DFT results

r²SCAN predicts that the intermetallic MgCrPt2(111) surface (P4/mmm) (remark: on (111), C next to Pt, O to Cr and Mg) has a barrier to splitting adsorbed CO2 in r2SCAN of 0.50 eV.
r²SCAN predicts that the intermetallic LiCu3(001) surface (Pmmn) (remark: on (001), C next to Cu, O to Cu and Li) has a barrier to splitting adsorbed CO2 in r2SCAN of 0.83 eV, a transition-state energy for splitting CO2 in r2SCAN of -0.09 eV and an energy of CO2's fragments side by side in r2SCAN of -0.70 eV.
r²SCAN gives the MgNi26Pd2In8Ga3N8(001) surface (Pm) (remark: on the NiIn2 side of (001), C next to Ni, O to In and Ni) a barrier to splitting adsorbed CO2 in r2SCAN of 0.88 eV, a barrier to splitting gaseous CO2 in r2SCAN of 0.80 eV, an energy of CO2's fragments side by side in r2SCAN of -0.11 eV and a transition-state energy for splitting CO2 in r2SCAN of 0.80 eV.
r²SCAN predicts that the antiperovskite copper palladium nitride(100) surface (remark: on the PdCu side of (100), next to Cu and Pd) has a barrier to splitting adsorbed CO2 in r2SCAN of 1.26 eV, a barrier to splitting gaseous CO2 in r2SCAN of 0.63 eV, an energy of CO2's fragments side by side in r2SCAN of 0.58 eV and a transition-state energy for splitting CO2 in r2SCAN of 0.63 eV.
r²SCAN gives the eta-AuSn4(010) surface (Ccce) (remark: on (010), next to Sn) a barrier to splitting adsorbed CO2 in r2SCAN of 1.69 eV, a barrier to splitting gaseous CO2 in r2SCAN of 1.63 eV and a transition-state energy for splitting CO2 in r2SCAN of 1.63 eV.
r²SCAN predicts that the Mg2Cr8Ir4Pd9Ag(001) surface (Pm) (remark: on the MgPd side of (001), C next to Pd, O to Mg and Pd) has a barrier to splitting adsorbed CO2 in r2SCAN of 1.80 eV, a barrier to splitting gaseous CO2 in r2SCAN of 1.02 eV, an energy of CO2's fragments side by side in r2SCAN of -0.07 eV and a transition-state energy for splitting CO2 in r2SCAN of 1.02 eV.
r²SCAN gives the (11-1) face of palladium boride Pd5B (P2_1/c) (remark: on (11−1), C next to Pd, O to B) a barrier to splitting adsorbed CO2 in r2SCAN of 0.09 eV.